First-principles data

According to PET-OMAD-S (machine-learned potential), BeCuGaSe₄Zn (space group I4̄, tetragonal) has an incompressibility of 68 GPa.
According to EAM (force field), Ag₃AuTa₈ (space group P1, triclinic) (remark: doubtful: it relaxed to a cell whose proportions differ from the given one's by over 8%) has an incompressibility of 155 GPa.